MgZnSe₂ (P4̄m2, no. 115) by PBEsol0 -> calculated energy gap 3.41 eV
Y₂LuAlO₆ (R3̄, no. 148), +2% (101̄0) biaxial strain, out-of-plane dimension fixed by r2SCAN0+SOC -> calculated energy gap 6.89 eV